Al2Y in Fd-3m (0.2 at.% excess Y) was studied in r²SCAN + dilute-defect thermodynamics (remark: this method missed its lab check on diffusion in compounds; a lower path may exist), where its Arrhenius activation energy of diffusion by Y interstitials at 300 °C, including defect formation and migration equals 5.22 eV.